Computed values

r2SCAN gives a (11-20)-oriented CoNiCu₂ surface (R-3m) (3.7 Å film) (remark: doubtful: it includes the strain energy of another functional's geometry) a surface energy σ of 2.16 J/m².
HSE06 predicts that a (001)-oriented TaO₂ surface (P2₁/c) (5.1 Å film) has an ionization energy of 5.21 eV.
PBEsol predicts that MgLu₂Ni₉ (R3m) has a bulk modulus B_0 of 160 GPa.
LDA predicts that MnN₄H₈Cl₂ (C2/m) has a largest single-site spin moment (m_max) of 4.307 μB.
PBEsol gives FeAl₂Cd₄ (C2/m) a reflectivity R(λ = 589 nm) of 64.67 %, a refractive index at 589 nm of 4.652, an extinction coefficient at 589 nm of 4.551, a refractive index at 193 nm of 0.418 and an extinction coefficient at 193 nm of 1.897.
BEEF-vdW predicts that a neutral Ni vacancy (site 2 of 4) in CoPd₂Ni₉ (P4/mmm) (48-atom cell) has an electronic density of states near the Fermi level (within about 0.4 eV) of 1.389 states/eV per atom, a spin polarisation in the vicinity of the Fermi level of -68.68 % and a largest single-site spin moment (m_max) of 1.823 μB.
HSE06 gives a Sb atom occupying an As lattice site in In₆N₂P₃As (Cm) (1 in 4) a theoretical energy gap between occupied and unoccupied states of 0.024 eV.
PBEsol gives the (010) surface of In3Se2S2 (C2/m) (5.8 Å film) an electron work function of 5.33 eV.
SG4 predicts that a (001)-oriented Pt₂Cu₁₃ surface (P-1) (10.9 Å film) has an electronic density of states near the Fermi level (within about 0.2 eV) of 0.342 states/eV per atom.
HSE06 predicts that the (100) surface of BaPd5Ga2 (Immm) (9.9 Å film) has a theoretical bandgap of 0.00 eV.
PBEsol predicts that a (11-20)-oriented Hf₂CSn surface (R3m) (8.2 Å film) has an electronic density of states near the Fermi level (within about 0.2 eV) of 0.469 states/eV per atom.
PBEsol predicts that a (100)-oriented film of Mn₃Ga₂Al₂ (about 8 Å thick (on the ordered crystal's own axes), with Tl for the outermost Al) has a magnetic moment of 1.18 μB/atom.